formula & system & functional & Zr–O distance to the leaving group [Å] \\
\hline
intermediate 2 of the Zr(OH)$_3$-OZr(OH)$_3$ + HF$_2$⁻ reaction in water (Zr–O scission, cluster model of ZrO$_2$) & 4 further explicit waters, etchant at 1 mol/L, a path on which the metal first binds the new group; at this point: with the bond whole and a new group other than water on the metal & B3LYP-D4/C-PCM & 2.156 \\